PBEsol+DMFT run on iron diboride, thin film exposing the (10-10) face, ≈10-Å-thick layer finished: computed band gap = 0.00 eV
hybrid DFT (HSE06) run on ZrTaRu, (110) film, about 11 Å thick, with Fe for the outermost Ru finished: computed band gap = 0.00 eV
hybrid DFT (HSE06) run on GdPt2In (P63/mmc), (10-10) surface, 3.9 Å film finished: computed band gap = 0.00 eV
HSE12 run on trigonal La1 Li2 Na1 P2 (#164), (11-20)-oriented surface, 8.6 Å thick finished: computed band gap = 1.92 eV
HSE06+D3(BJ) run on triclinic ordered SiTe0.25S1.75 (#1) finished: computed band gap = 2.95 eV
hybrid DFT (HSE06) run on LaPd3Sn (Imma) finished: computed band gap = 0.00 eV
hybrid DFT (HSE06) run on hexagonal Ag12 Al5 Ga1 (#189) finished: computed band gap = 0.00 eV
HSE12 run on orthorhombic Ge1 Rh6 Sn2 Ti3 (#71) finished: computed band gap = 0.00 eV
r²SCAN+SOC run on HfTi2Se (Cmcm), (110) surface, 9.9 Å film finished: computed band gap = 0.00 eV
hybrid DFT (HSE06) run on hexagonal Al1 Mg1 Y1 (#194), (10-10)-oriented surface, 13.1 Å thick finished: computed band gap = 0.00 eV
hybrid DFT (HSE06) run on trigonal Rh2 Ru1 Zr3 (#164) finished: computed band gap = 0.00 eV
HSE03 run on tetragonal Pb4 Sn1 Te5 (#139), (100)-oriented surface, 9.1 Å thick finished: computed band gap = 0.98 eV; vs experiment: Pb0.8Sn0.2Te (alloy, Fm-3m): band gap = 0.21 eV (300 K, p-type, near-surface region, from extrapolation of capacitance curve, electrolyte capacitance-voltage)
HSEsol run on Nb1 Pd1, thin film exposing the (100) face, ≈9-Å-thick layer with the outermost Nb substituted by Ta, indices in the ordered crystal's lattice basis finished: computed band gap = 0.00 eV
DFT (r2SCAN) run on monoclinic Ag1 Cu1 Sn1 Te3 (#11), (010)-oriented surface, 6.4 Å thick finished: computed band gap = 0.18 eV
vdW-DF3-opt1 run on orthorhombic ordered Mg0.75Zn0.25Ga (#71), (100)-oriented surface, 7.5 Å thick finished: computed band gap = 0.00 eV
DFT (r2SCAN) run on trigonal Ag1 Au2 Co1 In1 (#156), (11-20)-oriented surface, 6.5 Å thick finished: computed band gap = 0.00 eV